DFT results

r²SCAN+rVV10 predicts that ScVAsSe2 (space group P2/m) (remark: the magnetic order is undecided) has a magnetization M of 0.1 μB per atom.
r²SCAN+U predicts that Sr2Ti2AsF5 (space group P2/c, #13) has a magnetization M of 0.0 μB per atom.
r²SCAN gives Cu6Sn (space group R-3m) a magnetization M of 0.0 μB per atom.
r²SCAN+rVV10 predicts that Bi4Se5 (space group P21/m, #11) has a magnetization M of 0.0 μB per atom.